Within HSE06, Na2BePbP2 [P3m1] is found to have a V/N of 22 Å^3/atom.

Within PBEsol, Ti4Co3IrAs4 [P-43m] is found to have a V/N of 15 Å^3/atom.